DFT results

r2SCAN run on Ba(BF4)F (Amm2) finished: a-axis electron effective mass = 0.54 m0, electron effective mass along b = 0.60 m0, me* along c = 0.61 m0
r²SCAN+rVV10 run on C8H24MnN2Se10Sn4 (I-4) finished: conduction-band effective mass parallel to the ab plane = 0.64 m0, me* along c = 0.58 m0
r²SCAN+U+rVV10 run on Pb3MnBr8 (C222) finished: me* along c = 0.24 m0, a-axis electron effective mass = 0.28 m0, electron effective mass along b = 1.9 m0
r²SCAN+rVV10 run on PbPdCl4 (I-4m2) finished: conduction-band effective mass parallel to the ab plane = 0.68 m0, me* along c = 13 m0
r²SCAN+rVV10 run on C12H22BN (P21) finished: effective mass of electrons at an angle of 3° to [101] = 1.6 m0, electron effective mass along b = 2.6 m0, effective mass of electrons at an angle of 8° to [10−1] = 7.1 m0
r²SCAN+rVV10 run on Ba2BiScS5 (Cmc2_1) finished: a-axis electron effective mass = 0.68 m0, me* along c = 0.85 m0, electron effective mass along b = 14 m0
r2SCAN run on Ba2ThPoO6 (R-3) finished: conduction-band effective mass parallel to the ab plane = 1.3 m0, me* along c = 0.76 m0
r²SCAN+U+rVV10 run on CsSrMnCl6 (C2) finished: effective mass of electrons at an angle of 2° to [101] = 5.6 m0, electron effective mass along b = 10 m0